tetragonal Zn2Cu4Ca [I4/mmm]; MACE-MPA-0 (machine-learned potential); ΔE_f: -0.14 eV atom⁻¹
hexagonal ZnAuTi [P6_3/mmc]; hybrid DFT (HSE06) (remark: doubtful: it includes the strain energy of another functional's geometry); ΔE_f: -0.33 eV atom⁻¹
orthorhombic AlGa2Sb2As [Imm2]; DFT (r2SCAN); ΔE_f: -0.32 eV atom⁻¹
tetragonal Al3CuPd4 [P4/mmm]; PET-MAD-S 1.6 (machine-learned potential); ΔE_f: -0.76 eV atom⁻¹